Compound, Space group, System, Theory, Remark, Result
Mo, Im-3m, "Si solute atom at the (110) surface, referenced to substitutional Si on a mid-terrace Mo site in the topmost layer, unreconstructed stepped (5 4 -1) with 11.5 Å terraces and step edges parallel to [1-11], one Si every 8.1 Å along the step direction", GGA-PBEsol, not checked against measurements, "site energy (in place of a step-edge Mo atom) -0.24 eV; site energy (in place of a top-layer Mo atom at the step's foot) 0.82 eV; site energy (attached to the step as an adatom, with the extra Mo atom at the bulk's energy) 0.19 eV; site energy (as an adatom on the terrace, with the extra Mo atom at the bulk's energy) 1.00 eV"
Ti at the Mo(110)/TiN(001) coincidence interface, -, "0.84 nm² of interface per solute atom, surface cell ratio 12:10, relative rotation 26.2°, residual TiN strain -1.9% / -4.1%", r²SCAN, "not checked against measurements; an idealized interface, with no sites tried inside the TiN; the fracture surfaces are metastable", free-surface segregation energy from a substitutional site in bulk Mo (negative if bound) (solute on the TiN fracture surface) 3.56 eV
an isolated pair of neutral Mn and Rb atoms, -, "lowest electronic state found, relative to the separate atoms", scalar-relativistic LDA, not checked against measurements, interaction energy (3.25 Å apart) -0.340 eV; interaction energy (3.5 Å apart) -0.296 eV
an N dangling bond (backed by three Ga) with added F near the interface of Al2O3 on GaN(0001), -, "1.3 Å into the GaN from interface 2, the N face, (000-1), of GaN against Al2O3", r²SCAN, "one site in one model; the site was built around H, so may be tight; a lower structure may be missing; the passivant doesn't stay bonded at the defect; the defect moves or rebonds away from this site; not checked against measurements", binding energy (positive if bound) relative to a free F atom (charge -1 before and after) 2.66 eV; binding energy (positive if bound) relative to a free F atom (Fermi level at mid-gap of GaN) 2.66 eV; binding energy (positive if bound) relative to a free F atom (Fermi level at the CBM of GaN) 3.59 eV
BN, F-43m, "slip by 1/6[11-2] on the (111) plane, glide-set plane, 2% in-plane biaxial tension", LDA on r²SCAN geometries, not checked against measurements, unstable stacking fault energy (relaxed only along the normal) 3249 mJ/m²; fault energy after the whole slip (relaxed only along the normal) 246 mJ/m²
interstitial C at the metastable form of the coincidence interface of Al-terminated θ-CuAl2(001) with Ta-terminated WC-type TaN(0001), -, "1.08 nm² of interface per solute atom, surface cell ratio 3:15, relative rotation 15°, residual TaN strain 0.1% / -3.7%", r²SCAN, "not checked against measurements; an idealized interface, with no sites tried inside the TaN; the clean interface may be only metastable; the host has moments that may be an artifact; the conductor would break within itself first; the fracture surfaces are metastable", free-surface segregation energy from an interstitial site in bulk CuAl2 (negative if bound) (solute on the CuAl2 fracture surface) -0.73 eV
isolated neutral Ca–Fe diatomic system, -, "pair potential normalized to the Coulomb repulsion of the bare nuclei, lowest electronic state obtained", scalar-relativistic r²SCAN, not checked against measurements, screening function (1.1 Å apart) 0.00527; screening function (1.2 Å apart) 0.00346; screening function (1.3 Å apart) 0.00222; screening function (1.4 Å apart) 0.00137; screening function (1.5 Å apart) 0.000784; screening function (1.6 Å apart) 0.000431
interstitial F in amorphous In-Ga-Zn oxide (In:Ga:Zn = 3:1:1), -, "at a site where it rests at charge -1 as a fluoride ion, with F bonded to In at 2.23 Å, In at 2.24 Å, Fermi level at the conduction band minimum, against ½F2", r²SCAN, a learned potential made the glass; not checked against measurements; one site in one model, formation energy (charge -1) -2.72 eV
Ru segregant at the Al-terminated Mo(110)/α-Al2O3(0001) coincidence interface, -, "substitutional solute on the Mo sublattice at 1.7 Å from the interfacial plane, 0.77 nm² per solute, 11:4 supercell matching, rotation 7.1°, in-plane strain in Al2O3 of 2.4% and -3.9%", r²SCAN, "not checked against measurements; an idealized interface, with no sites tried inside the Al2O3; the cell's two interfaces act on each other across the thin layer", segregation energy from a substitutional site in bulk Mo (negative if bound) -0.74 eV
HfCp(NMe2)3 adsorbed on bare Co(0001), -, "coverage 0.68 per nm², intact", r²SCAN+rVV10, -, net Bader charge on the adsorbate -0.06 e; work function change on adsorption -1.61 eV; magnitude of the adsorbate's Hirshfeld spin moment 0.32 μB
CCHCHCHCC* on Ru(0001), -, -, rev-vdW-DF2, this method missed its lab check, formation energy (against CH4(g) and H2(g)) 5.61 eV
amorphous In-Ga-Zn-O (In:Ga:Zn = 5:1:3), -, "O atom (bonded to 3 In and 1 Zn; 2.36 Å from the defect) at an O vacancy (charge +2; the missing O was bonded to 4 In; nearest metals In at 2.2 Å, In at 2.4 Å, In at 2.4 Å, In at 2.4 Å and Zn at 3.6 Å)", LAK on r²SCAN geometries, "such values missed their lab check; a learned potential made the glass; the sign means little, as η is near 1", quadrupole coupling C_Q of ¹⁷O 2.77 MHz
zinc-blende AlAs, F-43m, Li on Al's site, r²SCAN, -, "distance from the Li atom to its nearest neighbour, As (charge -1) 2.42 Å; displacement of the Li atom from the lattice site (charge -1) 0.05 Å; distance from the Li atom to its nearest neighbour, As (charge -2) 2.42 Å; displacement of the Li atom from the lattice site (charge -2) 0.08 Å"
gaseous SbOBr2, -, name: dibromooxoantimony, ωB97M-V without VV10//ωB97X-D3(BJ), not checked against measurements, mean static electronic polarizability 13.7 Å³
amorphous In-Ga-Zn oxide (In:Ga:Zn = 2:1:1), -, "O atom (bonded to 2 In and 1 Ga at 1.84 to 2.17 Å), defect-free, quenched sample 7", LAK on r²SCAN geometries, "such values missed their lab check; a learned potential made the glass; the sign means little, as η is near 1", quadrupole coupling C_Q of ¹⁷O -4.43 MHz
NiAl, Pm-3m, "(201) face, unreconstructed, vicinal to Al-terminated (100), second most stable step-edge termination (PBEsol, mid-range chemical potentials), lowest-coordinated atom 6-fold Al, excess of 0.5 Al atoms per period relative to bulk plus terraces", RPBE on rescaled PBEsol geometries, not checked against measurements, surface energy (chemical potentials midway between the pure elements' limits) 2.22 J/m²